First-principles data

Calculations on Cd₂TaAlB₈ (P6/mmm, hexagonal) with AM05 yield a formation energy of 0.02 eV atom⁻¹. Calculations on Ag₂Cu (I4/mcm, tetragonal) with rMS-RPBEl yield a formation energy of 0.11 eV atom⁻¹. Calculations on Zn₂ScGa₃O₈ (R3̄m, rhombohedral) with r2SCAN+D3(BJ)-ATM yield a formation energy of -2.31 eV atom⁻¹. With optB88-vdW, we obtain for Cu₂InAlTe₂Se₂ (P1, triclinic) (remark: doubtful: it includes the strain energy of another functional's geometry) a formation energy of -0.42 eV atom⁻¹. Calculations on Mo₃Ag (P2/m, monoclinic) with r²SCAN yield a formation energy of 0.40 eV atom⁻¹. With GGA-PBEsol, we obtain for SrHfAu₂Ga₂ (P6̄m2, hexagonal) a formation energy of -0.65 eV atom⁻¹. With r²SCAN, we obtain for ScPS₂Se₂ (C2, monoclinic) a formation energy of -0.91 eV atom⁻¹. Calculations on Ge₃C₅ (P1, triclinic) with r²SCAN yield a formation energy of 0.76 eV atom⁻¹.